Calculated properties

EAM (force field) predicts that the (010) surface of Ag2CuAl2 (Imm2) (7.5 Å film) has a surface formation energy of 1.13 J m-2.

In experiments on Cu (Fm-3m), the mean surface energy is 1.65 J/m² (solid-vapor). HSEsol gives the (10-11) 9R copper surface (10.8 Å thick film) (remark: doubtful: it includes the strain energy of another functional's geometry) a surface formation energy of 1.61 J m-2.

PET-OMAD-S (machine-learned potential) gives a (100) slab of AgSbS2 (silver antimony disulfide) (Pnma) (6.2 Å thick film) a surface formation energy of 0.35 J m-2.

r2SCAN predicts that the (100) Cu2SrAs2 surface (P4/nmm) (4.2 Å thick film) has a surface formation energy of 0.72 J m-2.

PBEsol gives the (10-10) Au6Sr2Ba surface (P6/mmm) (14.2 Å thick film) a surface formation energy of 0.84 J m-2.

PBEsol predicts that the (10-10) ZnNi3Sc2 surface (P63/mmc) (4.3 Å thick film) has a surface formation energy of 1.84 J m-2.

HISS predicts that the (0001) surface of SnTe2 (P-3m1) (11.4 Å film) (remark: doubtful: it includes the strain energy of another functional's geometry) has a surface formation energy of -0.01 J m-2.

PBEsol predicts that the (11-20) NiAs-type titanium(II) sulfide surface (8.0 Å thick film) has a surface formation energy of 1.49 J m-2.

HSEsol predicts that the (10-10) Ni3PdSc4 surface (R-3m) (6.5 Å thick film) (remark: doubtful: it includes the strain energy of another functional's geometry) has a surface formation energy of 1.65 J m-2.

PBEsol gives the (11-20) NiCo3Ru2 surface (P3m1) (5.2 Å thick film) a surface formation energy of 3.05 J m-2.

LDA gives the (001) surface of MgNiO3 (Pnma) (7.3 Å film) (remark: doubtful: it includes the strain energy of another functional's geometry) a surface formation energy of 1.77 J m-2.

r2SCAN+D3(BJ)-ATM predicts that the (100) PtIrYSi2 surface (P4/nmm) (6.1 Å thick film) (remark: doubtful: it includes the strain energy of another functional's geometry) has a surface formation energy of 2.12 J m-2.

r2SCAN gives the (111) Ni6BSn2 surface (Fm-3m) (4.3 Å thick film) a surface formation energy of 1.41 J m-2.

PBEsol gives the (010) SnPb4S4Se surface (Imm2) (8.9 Å thick film) a surface formation energy of 0.28 J m-2.

MACE-MPA-0 (machine-learned potential) predicts that the (010) surface of NiCu2Sn4 (C2/m) (10.3 Å film) has a surface formation energy of 0.71 J m-2.

HSE12 predicts that a (001) slab of Ni2B (dinickel boride) (Pnma) (9.3 Å thick film) (remark: doubtful: it includes the strain energy of another functional's geometry) has a surface formation energy of 2.12 J m-2.

SevenNet-0 (machine-learned potential) predicts that the (11-20) GaZnPdCa surface (R3m) (6.5 Å thick film) has a surface formation energy of 0.79 J m-2.

PET-OMat-S (machine-learned potential) predicts that the (101) In4Ca9 surface (I4/m) (9.8 Å thick film) has a surface formation energy of 0.47 J m-2.

HISS predicts that the (101) MoNb4Ge3 surface (I4/mcm) (4.5 Å thick film) (remark: doubtful: it includes the strain energy of another functional's geometry) has a surface formation energy of 2.01 J m-2.

r2SCAN gives the (100) surface of Pt7Ga2Sn (I4/mmm) (6.1 Å film) a surface formation energy of 1.64 J m-2.

EAM (force field) gives the (110) Cu8Fe surface (I4/mmm) (10.7 Å thick film) (remark: not the ground state) a surface formation energy of 1.50 J m-2.

r2SCAN gives the (11-20) AlZnCu2Sc4 surface (R-3m) (11.6 Å thick film) a surface formation energy of 1.40 J m-2.

vdW-DF-cx gives the (010) LaBa3O4 surface (C2/m) (9.4 Å thick film) (remark: doubtful: it includes the strain energy of another functional's geometry) a surface formation energy of 1.22 J m-2.

r2SCAN gives the (0001) Ga3Cu3Rh surface (P63/m) (6.2 Å thick film) a surface formation energy of 1.14 J m-2.

r2SCAN gives the (010) surface of FrPbBi (Imm2) (7.2 Å film) a surface formation energy of 0.17 J m-2.

MS1 predicts that the (010) surface of ScVO4 (P2/c) (10.4 Å film) (remark: doubtful: it includes the strain energy of another functional's geometry) has a surface formation energy of 0.30 J m-2.

r2SCAN predicts that the (11-20) AlPd4YMg2 surface (R-3m) (11.3 Å thick film) has a surface formation energy of 1.17 J m-2.

r2SCAN+rVV10 predicts that the (010) surface of LaO2 (Immm) (13.2 Å film) has a surface formation energy of 0.77 J m-2.

HSE06 predicts that the (100) Zn2Ni4La surface (I4/mmm) (9.3 Å thick film) (remark: doubtful: it includes the strain energy of another functional's geometry) has a surface formation energy of 1.44 J m-2.

HSE06 predicts that the (100) Ta2TiHfGe2 surface (I4mm) (5.7 Å thick film) (remark: doubtful: it includes the strain energy of another functional's geometry) has a surface formation energy of 2.47 J m-2.

SOGGA gives the (110) Al4Ni surface (I4/mmm) (3.9 Å thick film) a surface formation energy of 1.62 J m-2.

PET-OMAD-S (machine-learned potential) gives the (010) surface of BaAg5Zn2 (Immm) (11.4 Å film) a surface formation energy of 0.87 J m-2.